Simulation summary

DFT-HSE06 run on NbMo2Ir in Ama2 finished: near-Fermi-level density of states (DOS, window half-width ≈ 0.2 eV) = 0.731 states/eV per atom
DFT-PBEsol run on SrGeSeO6 in P312, on the lattice of SrGeTeO6 finished: lowest zone-center optical phonon frequency (negative if imaginary) = 109.5 1/cm, one-third of the trace of the high-frequency dielectric tensor = 3.741, orientationally averaged refractive index in the long-wavelength limit = 1.934, double refraction (n_e − n_o) = -0.250
DFT-PBEsol run on SrCuSF in P4/nmm (remark: without LO-TO splitting) finished: highest phonon wavenumber at q = 0 (without LO–TO splitting) = 327 1/cm
DFT-HSE06 run on ZrTiC in P-62m finished: near-Fermi-level density of states (DOS, window half-width ≈ 0.2 eV) = 0.356 states/eV per atom